Calculations on a R-Nb2O5(1 0 0) slab (19.3 Å thin film) with DFT (PBEsol) yield an ionisation energy of 5.8 eV. As measured, Nb2O5 (phase not stated) has an ionisation energy of 7.79 eV.
With SCAN, we obtain for a B3Sb2As(1 0 0) slab (space group Imm2) (3.6 Å thin film) an ionisation energy of 5.2 eV.
Calculations on a Mg2CdO3(10-10) slab (space group P-3m1) (5.4 Å thin film) with DFT (PBEsol) yield an ionisation energy of 2.5 eV.
Calculations on a slab model of the (001) surface of ordered Hf0.5Zr0.5O2 (approximately 8 Å in thickness, {101}-oriented in the parent tetragonal frame, selenium in place of the outermost oxygen) with r2SCAN+rVV10 yield an ionisation energy of 6.8 eV.
Calculations on a CdHgSTe(11-20) slab (space group R3m) (6.5 Å thin film) with r2SCAN meta-GGA yield an ionisation energy of 5.6 eV.
With DFT (PBE), we obtain for a Bi2O2Se(1 0 1) slab (space group I4/mmm) (7.5 Å thin film) an ionisation energy of 4.7 eV. Measurements on Bi2O2Se (I4/mmm) find an ionisation energy of 5.1 eV (n-type, valence band level).
Calculations on a sheet of Ge2SbBiS5 (space group P3m1) (2 layers) with DFT-LDA (remark: doubtful) yield an ionisation energy of 5.7 eV.
With PBE+D3(BJ), we obtain for a MgGeN2(11-20) slab (space group P3m1) (4.9 Å thin film) an ionisation energy of 5.0 eV.
Calculations on an ordered AlP0.2As0.8(0 1 0) slab (space group Cm) (4.0 Å thin film) with DFT (PBEsol) yield an ionisation energy of 5.7 eV.
With DFT (PBE), we obtain for an InGaAlP3(11-20) slab (space group P3m1) (8.0 Å thin film) an ionisation energy of 5.5 eV.
Calculations on a slab model of the (110) surface of MgSiN2 (around 10 Å in thickness, indices relative to the ordered structure's axes, outermost Mg exchanged for Be) with DFT (PBE) yield an ionisation energy of 6.3 eV.
With DFT (PBE), we obtain for a MgO(0 0 1) slab (6.4 Å thin film) an ionisation energy of 5.2 eV. When MgO (Fm-3m) is measured, the ionisation energy is 6.7 eV (MIES).
Calculations on an Al2NP(11-20) slab (space group P3m1) (7.0 Å thin film) with r2SCAN meta-GGA yield an ionisation energy of 5.5 eV.
With DFT (PBE), we obtain for an ordered Hf0.5Ti0.5O2(0 0 1) slab (space group P2/c) (7.6 Å thin film) an ionisation energy of 6.0 eV.
With r2SCAN meta-GGA, we obtain for a KO3Br(11-20) slab (space group R3m) (17.8 Å thin film) an ionisation energy of 6.6 eV.
With DFT (PBE), we obtain for the (11-20) surface of NaBiS2 (space group R-3m) (4.1 Å film) an ionisation energy of 4.9 eV.
With HSE06@PBE, we obtain for a nanosheet of WSeTe (space group P6_3mc) (3L) (remark: doubtful: the step to a band edge, which was taken from another method's bands, may not hold here) an ionisation energy of 5.5 eV.
With HSE06 hybrid DFT, we obtain for a sheet of SnSSe (remark: doubtful) an ionisation energy of 6.5 eV.
With optB86b-vdW, we obtain for a nanosheet of GeBiSbTe4 (space group R3m) (2L) (remark: doubtful) an ionisation energy of 5.3 eV.
With HSE06@PBE, we obtain for a GaAs(1 1 0) slab (12.2 Å thin film) an ionisation energy of 5.3 eV. As measured, it has an ionisation energy of 5.5 eV (zinc blende, single crystal, (110) face, cleaved in UHV).
Calculations on a hexagonal Na3Bi(0001) slab (space group P6_3/mmc) (19.3 Å thin film) with HSE06 hybrid DFT yield an ionisation energy of 3.1 eV.
With r2SCAN meta-GGA, we obtain for a nanosheet of Hf2ZrS4Te2 (space group C2/m) (2L) an ionisation energy of 5.8 eV.
With DFT (PBE), we obtain for the (0 0 1) face of low cristobalite (SiO2) (10.6 Å thin film) an ionisation energy of 8.1 eV. In the lab, SiO2 (amorphous) shows an ionisation energy of 9.4 eV.
With PBEsol+D3(BJ), we obtain for an aragonite-type SrCO3(0 0 1) slab (12.6 Å thin film) an ionisation energy of 4.1 eV.
With HSE06 hybrid DFT, we obtain for a CdSbS2Cl(0 0 1) slab (space group Pnma) (19.2 Å thin film) an ionisation energy of 5.9 eV.
With r2SCAN+rVV10, we obtain for a nanosheet of BiSbTe3 an ionisation energy of 5.3 eV.
With r2SCAN meta-GGA, we obtain for an ordered PbS0.5Se0.5(11-20) slab (space group P3m1) (7.6 Å thin film) an ionisation energy of 4.7 eV.
Calculations on a monoclinic Ga2O3(1 0 0) slab (6.0 Å thin film) with DFT (PBEsol) yield an ionisation energy of 7.1 eV.
Calculations on a slab model of the (001) surface of Sc2AlN3 (ca. 13 Å thick) with DFT (PBE) yield an ionisation energy of 3.1 eV.
With DFT (PBEsol), we obtain for a CdBiS2Br(1 0 0) slab (space group C2/m) (13.3 Å thin film) an ionisation energy of 5.0 eV.
Calculations on the (11-20) surface of GaAlP2 (space group P3m1) (3.8 Å film) with optB88-vdW yield an ionisation energy of 5.9 eV.
With PBEsol+D3(BJ), we obtain for an In2GaP3(1 0 0) slab (space group I-4m2) (6.1 Å thin film) an ionisation energy of 5.1 eV.